Calculated properties

When trigonal AlFe<sub>8</sub>Nb<sub>3</sub> (space group P3m1) is calculated with PBEsol+DMFT at 600 K with a fixed double counting, the magnetic ions' share of the states at the poorer edge of the gap by DMFT, taken as 0 if there is no gap or a wide band sets it is 0.00 % and the mean lasting moment of the Fe atoms by DMFT is 0.81 μB.